Calculations on an In–vacancy defect pair (InGa–VN) in GaN (charge 0, spin 1/2, about Cs symmetry, nucleus: Ga with 4 N at 1.93 to 1.95 Å, 3.14 Å from the atom with the most spin) with HSE06 (remark: the isotropic part lacks core polarization) yield a principal ⁶⁹Ga hyperfine value (smallest in size) of 67.2 MHz, a principal ⁶⁹Ga hyperfine value (middle in size) of 67.4 MHz and a principal ⁶⁹Ga hyperfine value (largest in size) of 82.1 MHz.